First-principles data

crystal  system  theory  remark  E_seg,min (from a substitutional site in bulk MoSi₂, negative if bound) [eV]
Co substituting for Mo at the (112)[1-10] symmetric tilt grain boundary in C11b MoSi2  one solute atom per 0.82 nm²  RPBE  not checked against measurements  -0.61